Compound & Symmetry & System & Method & Remark & Transverse orbital magnetoresistance Δρ/ρ (averaged over three axes, with field times mean free path at 100 T nm) [%] & Transverse orbital magnetoresistance Δρ/ρ (averaged over three axes, with field times mean free path at 1000 T nm) [%] & Longitudinal orbital magnetoresistance Δρ/ρ (averaged over three axes, with field times mean free path at 100 T nm) [%] & Longitudinal orbital magnetoresistance Δρ/ρ (averaged over three axes, with field times mean free path at 1000 T nm) [%] \\
\hline
Ge$_{2}$LaRh & Cmcm & relaxed using the r2SCAN functional, c the shortest axis and b the longest & LAK + Boltzmann transport with a constant mean free path & not checked against measurements & 2.1 & 45 & 0.91 & 21 \\
B$_{4}$Rh$_{8}$Zn$_{5}$ & Cmmm & relaxed using the r2SCAN functional, c the shortest axis and b the longest & PBEsol + Boltzmann transport with a constant mean free path & not checked against measurements & 2.9 & 68 & 1.4 & 25 \\
SnTa$_{3}$ & Pm$\bar{3}$n & r²SCAN geometry & r²SCAN with spin–orbit coupling + Boltzmann transport with a constant mean free path & not checked against measurements & 1.4 & 47 & 0.65 & 13 \\
La2Zn17 & R-3m & r2SCAN structure & LAK + Boltzmann transport with a constant mean free path & not checked against measurements & 4.2 & 100 & 2.2 & 28 \\
Sr3Tl5 & Cmcm & r2SCAN structure, axes b < a < c & PBEsol + Boltzmann transport with a constant mean free path & not checked against measurements & 4.9 & 89 & 2.7 & 40 \\
SrZn$_{5}$ & P6/mmm & r²SCAN geometry & HSE06 + Boltzmann transport with a constant mean free path & not checked against measurements & 2.7 & 59 & 1.0 & 17 \\
α-Bi$_{2}$Rh & - & r2SCAN-relaxed structure, b < a < c & LAK + Boltzmann transport with a constant mean free path & not checked against measurements & 2.7 & 120 & 0.97 & 18 \\
CsCl-type AlPd & - & r²SCAN geometry & PBEsol + Boltzmann transport with a constant mean free path & not checked against measurements & 0.65 & 14 & 0.13 & 5.3 \\
Sn$_{5}$Sr$_{3}$ & Cmcm & r2SCAN-relaxed structure, b < a < c & r²SCAN with spin–orbit coupling + Boltzmann transport with a constant mean free path & not checked against measurements & 3.7 & 93 & 1.7 & 32 \\
AgBi$_{6}$S$_{9}$ & C2/m & r2SCAN-relaxed structure, b < a < c & r²SCAN with spin–orbit coupling + Boltzmann transport with a constant mean free path & not checked against measurements; without dispersion, so weakly bound layers or chains may lie too far apart & 2.1 & 76 & 1.1 & 29 \\
Hf2Si & I4/mcm & r2SCAN structure & r²SCAN + Boltzmann transport with a constant mean free path & not checked against measurements & 2.4 & 63 & 0.86 & 15 \\
Al$_{2}$BaSi$_{2}$ & Pnma & r2SCAN-relaxed structure, b < a < c & r²SCAN with spin–orbit coupling + Boltzmann transport with a constant mean free path & not checked against measurements; its Fermi surface is small, so slight doping could change this greatly & 3.8 & 200 & 0.70 & 9.6 \\
ScOs3B4 & Cmcm & r2SCAN structure, axes a < c < b & LAK + Boltzmann transport with a constant mean free path & not checked against measurements & 0.53 & 27 & 0.14 & 7.1 \\
CsCl-type HfRh & - & r²SCAN geometry & PBEsol + Boltzmann transport with a constant mean free path & not checked against measurements; the lattice has imaginary phonons at 295 K in one or more functionals & 0.74 & 21 & 0.41 & 10 \\
BaSiZn & P6$_{3}$/mmc & r²SCAN geometry & LAK + Boltzmann transport with a constant mean free path & not checked against measurements & 1.6 & 73 & 0.13 & 3.5 \\
AlSb$_{3}$Zr$_{5}$ & P6$_{3}$/mcm & r²SCAN geometry & r²SCAN with spin–orbit coupling + Boltzmann transport with a constant mean free path & not checked against measurements & 4.7 & 110 & 2.1 & 21 \\